DFT results

With DFT-HSE06, we obtain for trigonal TiSi<sub>2</sub>C<sub>3</sub> (space group P3m1, trigonal) (biaxially strained by +1% in the (10-10) plane, cell otherwise fixed) a calculated smallest direct gap of 2.033 eV.
Calculations on Ge2S3 (space group R-3) (+2% uniaxial strain along [0001], other dimensions held) with DFT (LDA) yield a calculated smallest direct gap of 0.457 eV.
With DFT-HSE06, we obtain for tetragonal VY<sub>2</sub>SbO<sub>8</sub> (space group I-4m2, tetragonal) a calculated smallest direct gap of 5.011 eV.
With DFT-HSE06, we obtain for monoclinic ZnSeF (space group C2, monoclinic) (+1.6% (001) biaxial strain) a calculated smallest direct gap of 2.931 eV, an energy relative to the unstrained cell of 1.846 meV/atom and a mean in-plane stress, positive in tension of 0.793 GPa.
Calculations on GeBiTe3 (space group R-3) with DD-r2SCANH yield a calculated smallest direct gap of 0.887 eV.
Calculations on wurtzite AlAs (space group P63mc) (-2.4% uniaxial strain along [0001]) with DFT-HSE06 yield a calculated smallest direct gap of 2.268 eV. Experiment gives unstrained AlAs (zincblende, F-43m) a smallest direct gap of 3.03 eV (300 K, excitonic gap, photoluminescence).
Calculations on CsNaHgSe2 (space group I-4m2) (on the lattice of CsNaHgTe2) with DFT-PBEsol yield a calculated smallest direct gap of 0.486 eV.
Calculations on rhombohedral AlFe<sub>4</sub>VGe<sub>2</sub> (space group R-3m, rhombohedral) with DFT-r2SCAN yield a calculated smallest direct gap of 0.453 eV.
Calculations on Na3PO4 (space group I-42m) with DD-r2SCANH yield a calculated smallest direct gap of 8.764 eV.
Calculations on triclinic BaCl<sub>4</sub> (space group P-1, triclinic) with DD-PBE0 yield a calculated smallest direct gap of 5.165 eV.
Calculations on AlB2N3 (space group P63mc) with DD-r2SCANH yield a calculated smallest direct gap of 7.423 eV.
With BEEF-vdW, we obtain for Mg2C3 (space group Pnnm) a calculated smallest direct gap of 2.719 eV.
With DFT-HSE06, we obtain for BaCaBiAsO6 (space group R3) (on the lattice of BaCaBiSbO6) a calculated smallest direct gap of 3.407 eV.
With HSE12, we obtain for orthorhombic Al<sub>2</sub>InAs<sub>3</sub> (space group Imm2, orthorhombic) a calculated smallest direct gap of 2.185 eV.
With DFT-PBEsol, we obtain for rhombohedral AuAg<sub>3</sub>TeSe (space group R3, rhombohedral) (biaxially strained by +1.6% in the (0001) plane, cell otherwise fixed) a calculated smallest direct gap of 0.685 eV.
With HSE12, we obtain for trigonal In<sub>2</sub>PAs (space group P3m1, trigonal) (with the lattice vectors of In<sub>2</sub>PSb) a calculated smallest direct gap of 0.384 eV.